Calculated properties

Crystal; Symmetry; Case; Method; Remark; Result
hexagonal La2O3; P-3m1, No. 164; V(O)-F(O) pair, charge -3, spin 1, on the O site with 6 La at a mean 2.73 Å and the O site with 4 La at a mean 2.39 Å, about C1 symmetry, nucleus: La with 5 O at 2.36 to 3.12 Å and 1 F at 2.94 Å, 3.84 Å from the atom with the most spin; r²SCAN on HSE06 geometries; the ground state is unsure; spin-up minus spin-down electron count in the atom's Voronoi cell 0.245 electrons
baddeleyite-type HfO2; -; Ta(Hf)-C(O) pair, charge 0, spin 1/2, on the O site with 4 Hf at a mean 2.20 Å, about C1 symmetry, nucleus: Hf with 6 O at 2.03 to 2.25 Å and 1 C at 2.34 Å, 2.34 Å from the atom with the most spin; DD-PBE0 on HSE06 geometries; "hardly checked against measurements for such a metal; this charge is never the stable one; the isotropic part lacks core polarization"; "¹⁷⁷Hf Fermi contact hyperfine interaction 85.8 MHz; ¹⁷⁷Hf dipolar HFC A_dip (A∥ = A_iso + 2A_dip) 13.3 MHz"
glassy In2O3; -; "O atom (bonded to 4 In; 3.01 Å from the defect) (the higher in shift of 2 such) at an O vacancy holding one H (charge +1; as H on metal; the missing O was bonded to 4 In; nearest metals In at 2.3 Å, In at 2.4 Å, In at 2.5 Å, In at 2.5 Å and In at 3.0 Å)"; r²SCAN; "not checked against measurements; a learned potential made the glass; without the cell's charged background, about 0.2 eV higher per unit of positive charge; with the core hole its sign may differ"; "initial-state contribution to the O 1s binding energy shift from the average over O atoms in the defect-free film 0.39 eV; change in the atom's initial-state O 1s binding energy on introducing the defect -0.06 eV"
SiO2 on the polar faces of 4H-SiC (model 4); -; "O atom (bonded to 2 Si at 1.64 to 1.66 Å with an angle of 129°; 4.9 Å from the defect's centre; 1.0 Å into the amorphous SiO2 from the interface at the Si face (0001) of 4H-SiC) at a regular C-C bond with added 2 H (charge 0; 0.6 Å into the 4H-SiC from the interface at the Si face (0001) of 4H-SiC) in a stack"; r²SCAN ΔSCF on HSE06 geometries; "atoms' shifts narrowly missed their lab check; one small model of the interface; the named bond stays whole, and another breaks"; XPS binding-energy shift of O 1s from the same atom's defect-free value 0.00 eV
cubic VC; Fm-3m, No. 225; tensile loading in the [111] direction, uniaxial stress state; r²SCAN; "run without spin, though a magnetic state lies lower at the highest stress; past the first instability in r2SCAN"; "true stress at 10% elongation 46.1 GPa; true stress at 12.5% elongation 55.2 GPa; true stress at 15% elongation 63.2 GPa; true stress at 17.5% elongation 69.7 GPa; true stress at 20% elongation 74.3 GPa; true stress at 22.5% elongation 77.5 GPa"
gas-phase dissociation Ge(OH)(iPr-amd)⁺ → Ge(OH) + iPr-amd⁺ (rearranged); -; iPr-amd: N,N'-diisopropylacetamidinato; ωB97M-V//ωB97X-D3(BJ); not checked against measurements; dissociation energy D_0 1.88 eV
In–O bond cleavage by HF in the indium silicate cluster model In(OH)2(H2O)-OSi(OH)3 in aqueous solution; -; 3 extra explicit H2O, [etchant] = 1 M, incoming ligand coordinates to the metal first; ωB97M-V/SMD//B3LYP-D4; "this method missed its lab check; includes the metal's uptake of water; the metal may hold too few waters; forms with a further bridge, which can be much lower, were left out"; ΔG of the product complex vs. separated reactants (25 °C) -47.4 kJ mol⁻¹
alpha-Al2O3; R-3c, No. 167; Ge(Al) defect, net spin moment: 0 μB for charge +1, 1 μB for charge 0; r²SCAN; "one charge is never the lowest (negative U); this method missed its lab check"; "ε(+1/0) − E_v 5.09 eV; E_c − ε(+1/0) 2.06 eV"